Compound; Symmetry; Theory; Elastic constant C44 [GPa]
ordered Mg0.2Cd0.8Te; I-4m2, no. 119; PET-OMat-S (machine-learned potential); 18.07